Q: What does HSE06 give for triclinic GaAlP₂Te₄Se₄ (space group P1, No. 1) (uniaxial [100] strain of +1%, laterally clamped)?
A: The mean nearest-neighbor separation is 2.338 Å, the smallest first-neighbour distance of selenium is 2.216 Å and the maximum first-shell Se–neighbour separation r_max is 2.445 Å.

Task: estimate the r2SCAN result for Hg5S2Te3 (space group I-4m2) (+2.25% shear strain between [001] and [110]).
Answer: mean nearest-neighbor separation 2.677 Å, smallest first-neighbour distance of tellurium 2.797 Å and maximum first-shell Te–neighbour separation r_max 2.843 Å

Q: What does HSE06 give for monoclinic GaSc₅N₆ (space group C2/m, No. 12) ((001) plane strained biaxially by +3%, remaining dimensions unchanged)?
A: The mean nearest-neighbor separation is 2.260 Å, the smallest first-neighbour distance of scandium is 2.254 Å and the maximum first-shell Sc–neighbour separation r_max is 2.302 Å.

Q: What does HSE06 give for CdAl4As2P2S (space group Pm) (+1.5% biaxial strain in the (001) plane, other dimensions held)?
A: The mean nearest-neighbor separation is 2.410 Å, the smallest first-neighbour distance of arsenic is 2.460 Å and the maximum first-shell As–neighbour separation r_max is 2.590 Å.